GGA-PBEsol predicts that Ga3Al4P6As (R3m) has a B0 of 84 GPa.
r²SCAN predicts that Al6C3TeS2 (C2, #5) has a ρ of 3.295 g/cc, a mean nearest-neighbour distance of 2.102 Å, a unit-cell parameter a of 11.73 Å, a unit cell dimension b of 4.955 Å, a unit cell dimension c of 7.285 Å and a lattice angle β of the conventional cell of 111.9 °.
PET-OMat-S (machine-learned potential) predicts that Mo9W2Nb (Immm, #71) (-0.75% (010) biaxial strain) has a lowest zone-center optical phonon frequency (negative if imaginary) of 130.5 cm⁻¹.
GFN1-xTB (tight binding) gives Si3C (P-3m1) (+2% uniaxial strain along [11-20]) a density of states within about 0.2 eV of the Fermi energy of 0.134 states/eV per atom, an energy relative to the unstrained structure of 2.940 meV per atom and an axial stress under uniaxial loading (tensile positive) of 2.971 GPa.